Computed values

Crystal	Symmetry	Functional	Result
Cr6PdGa4	Cmc21	r2SCAN meta-GGA	largest atomic magnetic moment 3.15 Bohr magnetons; magnetization 0.00 T; magnitude of the spin polarization at the Fermi level 0.00 %
MgMn2MoO6	Ibca, orthorhombic	r²SCAN+U	largest atomic magnetic moment 3.53 Bohr magnetons; magnetization 1.06 T; magnitude of the spin polarization at the Fermi level 100 %; lowest energy among non-FM spin configurations, referenced to FM 15 meV per magnetic atom